Calculated properties

According to DFT-PBEsol, the lithium strontium bismuth antimonide Li4Sr4BiSb3 in I4mm (remark: doubtful) has an average electron effective mass of 0.15 m₀.

At the PET-OMat-S (machine-learned potential) level, a Ca-on-La substitution (CaLa) (20-fold site) in lanthanum cobalt boride LaCo4B in P6/mmm (1 in 6) shows a substitution energy of 0.7 eV.

According to DFT-HSE06, orthorhombic lanthanum yttrium oxide has a calculated largest gap near EF of 6.323 eV and a calculated HOMO-LUMO energy gap ΔEHL of 6.323 eV.

According to DFT-r2SCAN, a film, in (001) orientation, of Li-Cu-Sn compound Li2CuSn2 (about 10 Å thick, with Ag for the outermost Li) (remark: doubtful) has an average DOS within approximately ±0.2 eV of the Fermi level of 0.386 states/eV per atom.

At the HSE06+D3(BJ) level, a sheet of AuF2 in Cmce (4 layers) (remark: doubtful) shows a vacuum work function of 6.3 eV.

At the PET-MAD-S 1.6 (machine-learned potential) level, a neutral C vacancy (VC) (next to 1 Hf and 5 Ti) in hafnium titanium carbide HfTiC2 in P4/nmm (32-atom cell, from the pure elements) shows a ΔEf of 1.0 eV.

At the PBEsol+SOC level, the (010) facet of cobalt nickel boride CoNiB in Fdd2 (4.6 Å film) shows a magnetic moment of 0.2 μB/atom.

According to r2SCAN+rVV10, a Mn-on-Ti substitution (MnTi) in tetragonal PTO (1 in 8) has a calculated largest gap near EF of 1.509 eV and a calculated HOMO-LUMO energy gap ΔEHL of 1.509 eV.

At the DFT-PBEsol level, a Nb-on-Hf substitution (NbHf) in hafnium palladium silicide HfPdSi in Pnma (1 in 8) shows a substitution energy of 0.8 eV.

At the DFT-r2SCAN level, the cadmium mercury sulfide Cd3HgS4 in Pm-3m (remark: doubtful: the cell and its end members may not have kept one structure) shows an energy relative to the composition-weighted average of CdS and HgS in their Fm-3m forms of 5.229 meV atom⁻¹.

At the DFT-PBEsol level, a neutral Se-on-Pt antisite (site 2 of 3) in VPt3Se8 in P2/m (24-atom cell) shows an average DOS within approximately ±0.4 eV of the Fermi level of 0.401 states/eV per atom, a spin polarisation near the Fermi level of 36.16 %, a net spin magnetic moment per cell of 2.89 Bohr magnetons and a max. atomic spin moment ms of 1.912 Bohr magnetons.

According to DFT-PBEsol, the manganese silicide Mn3Si4 in I4/mmm has a cell parameter a of 2.874 Å and a c lattice constant of 18.40 Å.

According to DFT-PBEsol, a neutral Pt vacancy (VPt) in a sheet of manganese platinum selenide MnPt2Se6 (27-atom cell) (remark: doubtful) has a conduction band minimum below the vacuum level of 4.9 eV.

According to r2SCAN-L, the Ag-Al-Cd compound Ag10AlCd in C2/m (remark: doubtful: it includes the strain energy of another functional's geometry) has an energy relative to the composition-weighted average of Ag5Al and Ag5Cd in their C2/m forms of 1.354 meV atom⁻¹.

At the DFT-r2SCAN level, a neutral Mg vacancy (VMg) (site 3 of 3) in magnesium gold germanide Mg5Au4Ge in P4/mmm (40-atom cell) shows an average DOS within approximately ±0.4 eV of the Fermi level of 0.264 states/eV per atom.

At the rev-vdW-DF2 level, a film, in (11-20) orientation, of Y-Sc-Au-Ga compound YScAu2Ga2 (about 9 Å thick) shows an average DOS within approximately ±0.2 eV of the Fermi level of 0.631 states/eV per atom.

According to DFT-r2SCAN, the (11-20) facet of rubidium yttrium thallium sulfide RbY2TlS4 in P-6m2 (6.0 Å film) has an IP of 4.3 eV.

At the r2SCAN+D3(BJ)-ATM level, a B-on-Be substitution (BBe) in beryllium cadmium selenide BeCdSe2 in Pmn2_1 (1 in 8) shows a calculated largest gap near EF of 1.594 eV and a calculated HOMO-LUMO energy gap ΔEHL of 0.000 eV.

At the PET-MAD-S 1.6 (machine-learned potential) level, the Rh-Pt-Al compound Rh3PtAl4 in P4/mmm (remark: doubtful: it relaxed to a cell whose proportions differ from the given one's by over 8%) shows a K0 of 173 GPa.

At the r2SCAN+SOC level, the (010) facet of Rh-Sn compound Rh5Sn in Cmmm (17.4 Å film) (remark: doubtful: it includes the strain energy of another functional's geometry) shows a specific surface energy of 2.6 J m⁻².

At the vdW-DF2 level, the (11-20) facet of Ni-Cu-Al compound Ni2CuAl4 in R3m (4.1 Å film) shows a calculated band gap of 0.0 eV.

At the DFT-HSE06 level, a neutral Ga vacancy (VGa) (site 7 of 7) in Ga7P3AsSb3 in Cm (42-atom cell) shows a calculated HOMO-LUMO energy gap ΔEHL of 0.000 eV.

At the vdW-DF3-opt2 level, GaAlPAs in I-4m2 shows an average DOS within approximately ±0.4 eV of the Fermi level of 0.465 states/eV per atom.

At the DFT-r2SCAN level, a neutral Cd vacancy (VCd) in SnCdSiO5 in C2/c (48-atom cell, from the pure elements) shows a ΔEf of 6.1 eV.